amorphous In-Ga-Zn oxide (In:Ga:Zn = 1:3:6), Zn atom (bonded to 3 O; to 4 O without the defect; 2.37 Å from the defect) at an O vacancy holding one H (charge +1; as H on metal; the missing O was bonded to 1 In, 1 Ga and 2 Zn; nearest metals Ga at 1.9 Å, Zn at 2.0 Å, Zn at 2.4 Å, In at 2.8 Å and Zn at 3.6 Å) | LAK on r2SCAN geometries (remark: such values missed their lab check; a learned potential made the glass) | quadrupole coupling C_Q of ⁶⁷Zn: 54.3 MHz
Pt (Fm-3m), Pt-site Se at the (111) ISF | r2SCAN meta-GGA | Bader charge of Se (on the site nearest the fault plane): 0.24 e | distance from Se to its nearest atom (on the site nearest the fault plane): 2.424 Å | Bader charge of Se (far from the fault): 0.27 e | distance from Se to its nearest atom (far from the fault): 2.498 Å | relaxation volume (far from the fault): 3.8 Å³
a 2-atom Nb cluster on Ru(0001), lowest form found, unreacted with the surface | DFT (PBEsol) (remark: the same calculation in r2SCAN+rVV10 missed its lab check) | binding energy per atom against isolated adatoms (positive if bound): -0.08 eV | energy to detach one atom as an isolated adatom: -0.17 eV | energy per atom relative to the bulk metal: 0.14 eV
3C-SiC (F-43m), Mo on Si's site, charge +2, no free-carrier scattering | HSE06 (partly with r2SCAN force constants) + T-matrix and Boltzmann transport (remark: the same calculation in r2SCAN missed its lab check on dopants that give free carriers; the defect's scattering is probably a little low; may not be converged in the phonon mesh; rough, as it's largely extrapolated to long waves; from a small supercell, whose images affect the defect strongly) | lattice thermal conductivity at 300 K (1e21 defects/cm³): 74.6 W/(m K)
zirconium-doped Pca2_1 HfO₂ (75% of cation sites) with the dopants filling neighbouring cation planes perpendicular to the polar c axis successively, relaxed lattice, Zr₂₄Hf₈O₆₄ simulation cell | r2SCAN meta-GGA (remark: not checked against measurements) | mean optical permittivity: 4.96
AlH2(iPr-amd) adsorbed on Cu(111), iPr-amd: N,N'-diisopropylacetamidinate | detailed balance with unit sticking on r2SCAN+rVV10//rev-vdW-DF2 (remark: the same calculation in rev-vdW-DF2 missed its lab check on binding energies; some starts fell apart, so it may be short-lived) | log10 of the desorption rate constant in s⁻¹ (200 °C): -5.7 | log10 of the desorption rate constant in s⁻¹ (300 °C): -1.6 | log10 of the desorption rate constant in s⁻¹ (400 °C): 1.3
Si, substitutional Sn dopant complexed with a substitutional Ge dopant, charge 0, atom: Si with 3 Si at 2.34 Å and 1 Sn at 2.53 Å, 2.5 Å from the defect | r2SCAN ΔSCF (remark: such values missed their lab check; one k-point can split like atoms by about 0.3 eV; the frozen core may make Si's shifts 10 to 20% too large) | core-level Si 2p binding-energy shift (relative to the perfect crystal): -0.16 eV | initial-state part of the Si 2p shift (relative to the perfect crystal): -0.11 eV | final-state (screening) part of the Si 2p shift (relative to the perfect crystal): -0.05 eV
the reaction CH3N(CH3)CH2C(CH2)O* → CH3N(CH3)CHC(CH2)O* + H* on Ni-terminated δ-Ni2Si(100) (axes b < a < c) | harmonic transition-state theory on rev-vdW-DF2 (remark: this method missed its lab check on barriers) | log10 of the forward rate constant in s⁻¹ (200 °C): 4.2 | log10 of the forward rate constant in s⁻¹ (300 °C): 6.1 | log10 of the forward rate constant in s⁻¹ (400 °C): 7.4 | log10 of the backward rate constant in s⁻¹ (300 °C, per site at unit coverages): 7.8